Simulation summary

HSE06 on r²SCAN geometries gives an O atom (bonded to 1 In, 1 Ga and 1 Zn; to 1 In, 2 Ga and 1 Zn without the defect; 3.31 Å from the defect) at interstitial H (charge +1; as a hydroxyl; nearest metals In at 2.6 Å, In at 2.6 Å, Zn at 3.7 Å, Zn at 3.7 Å and Zn at 3.8 Å) in InGaZnO4 (amorphous, low density, 4.75 g/cm³) (remark: such values missed their lab check; a learned potential made the glass; the sign means little, as η is near 1) a NQCC C_Q for ¹⁷O of -5.84 MHz.